Calculated properties

Within r2SCAN+rVV10//rev-vdW-DF2, N2H4(ads) on Ru(0001) at a preadsorbed dmpd coverage of 1.3 nm⁻² (1.59 nm² cell, dmpd: 2,4-dimethylpentadienyl) (remark: the same calculation in rev-vdW-DF2 missed its lab check on clean surfaces; the clean surface's cell may differ in width) is found to have a shift in adsorption energy vs. the clean surface (positive if weaker) of 0.35 eV.